Simulation summary

Calculations on the (0001) surface plane of rhombohedral Ti<sub>2</sub>Pd<sub>2</sub>Sn in R-3m (4.7 Å film) with HSE06 yield a work function of 4.23 eV.
With r2SCAN+D3(BJ), we obtain for triclinic Mg<sub>4</sub>Sc<sub>4</sub>Sn<sub>4</sub>PN<sub>11</sub> in P1 (close pair) (remark: doubtful: the reference from which the result counts may be unsound) an interaction energy of the pair (negative for attraction) of 0.149 eV.
With PBEsol, we obtain for MgCd3ZnTe5 in R3m a hole mass (harmonic mean over directions) of 0.194 m_e, a shear modulus (Hill average) of 14.49 GPa, a Young's modulus (Hill average) of 38.95 GPa, an elastic constant C11 of 64.39 GPa and an elastic constant C12 of 31.26 GPa.
Calculations on Ru substituting for Fe (site 1 of 4) in Mn3Fe4 in R3m (25% Ru) with PBEsol+DMFT (remark: not the ground state) yield a largest lasting moment of a d shell in the paramagnet of 3.248 μB and a largest instantaneous moment of a d shell of 3.497 μB.